BiSbTe3, atomically thin sheet, +0.5% biaxial strain in its plane
functional: PBEsol
mean distance to the nearest neighbour: 3.017 Å
height between the outermost atoms: 7.405 Å
shortest distance from Bi to its first shell of neighbours: 3.061 Å
longest distance from Bi to its first shell of neighbours: 3.204 Å

NaCu4S3 (P4/mmm)
functional: r2SCAN
density: 4.780 g/cm³
mean distance to the nearest neighbour: 2.422 Å
lattice constant a: 3.778 Å
lattice constant c: 9.086 Å
mean distance from the Na site to its 20 nearest neighbours: 3.448 Å

IrRhNiAl3 (P4mm)
functional: BLYP
remark: doubtful: it includes the strain energy of another functional's geometry
formation energy: -0.8 eV/atom

Pd3Mn (Pm-3m)
functional: PBE
density of states within about 0.2 eV of the Fermi level: 0.961 states/eV per atom
mean Fermi velocity: 3.326 10⁵ m/s
spin polarisation near the Fermi level: -2.41 %
largest spin moment on one atom: 3.694 μB
observed: Pd3Mn (phase not stated): ordered moment 4 μB (for Mn, neutron diffraction)

Mg2SnPI3 (P4/mmm)
functional: LDA
density: 4.851 g/cm³
mean distance to the nearest neighbour: 2.884 Å
lattice constant a: 5.871 Å
lattice constant c: 5.751 Å
mean distance from the I site to its 4 nearest neighbours: 2.915 Å

Sn4C3Ge (P3m1)
functional: LDA
density of states within about 0.2 eV of the Fermi level: 0.167 states/eV per atom

AsI3 (R-3), at 2 GPa
functional: rev-vdW-DF2
hole mass (harmonic mean over directions): 0.710 m_e

RuGeO4 (Cmmm)
functional: LAK
density of states within about 0.2 eV of the Fermi level: 0.438 states/eV per atom